1. Ge3Si7 (Cm), Sb substituting for Ge (site 2 of 2), 1 in 9: DFT-PBE lattice parameter a 6.845 Å, lattice parameter b 19.61 Å, length of lattice vector c 3.939 Å, mean dopant–neighbour distance over the 4 closest atoms 2.606 Å, ΔV_atom/V_atom 1.256 %